DFT results

compound	system	theory	remark	result
gaseous CaBr2⁺	doublet, cation of: calcium dibromide	ωB97X-D3(BJ)	-	zero-point vibrational energy (ZPVE) 0.043 eV
reaction Hf(N(CH3)2)3(NH2)* → Hf(N(CH3)2)3* + NH2* on Hf/N-terminated HfN(100)	-	optB88-vdW//rev-vdW-DF2	this method puts whole depositions too far uphill; the program warned about an electronic state	energy change of the surface reaction, each species adsorbed on its own 0.83 eV